BaCaTi2O6 (space group Fm-3m), +3% biaxial strain parallel to (110), zero out-of-plane strain by GGA-PBEsol => wavenumber of the lowest-lying optical phonon at the Brillouin zone centre (negative if imaginary) -250.2 cm-1
2H-PbI2 (space group P-3m1), -2.25% biaxial strain in the (0001) plane, other dimensions held by PBE+D3(BJ) => wavenumber of the lowest-lying optical phonon at the Brillouin zone centre (negative if imaginary) 66.00 cm-1, mean electronic dielectric constant ε_∞ 6.643, orientationally averaged refractive index in the long-wavelength limit 2.577; vs lab value: unstrained PbI2 (P-3m1): electronic permittivity 6.1 (in the basal plane, infrared reflectivity), refractive index 2.7